First-principles data

Hf₂HTe (P4/nmm, No. 129)
functional: r²SCAN
mass density: 10.77 g/cm³
energy above the convex hull of competing phases: 68 meV atom⁻¹
cohesive energy of the solid: 4.94 eV/atom
total density of states (TDOS) at E_F: 0.29 per eV per atom

KSrSb (F4̄3m, No. 216)
functional: r²SCAN+rVV10
mass density: 3.27 g/cm³
energy above the convex hull of competing phases: 81 meV atom⁻¹
cohesive energy of the solid: 2.80 eV/atom